Simulation summary

| Compound | Space group | Case | experiment | Method | Result |
|---|---|---|---|---|---|
| (100)-oriented baddeleyite-type titanium dioxide surface | - | 4.7 Å slab | bulk TiO2 (phase not stated): band gap = 3.05 eV (at T above 800 K) | DFT-r2SCAN | computed band-gap energy 2.82 eV |
| magnesium zinc cadmium oxide MgZnCdO3 | Cm, #8 | - | - | DFT-r2SCAN | formation enthalpy -1.85 eV/atom |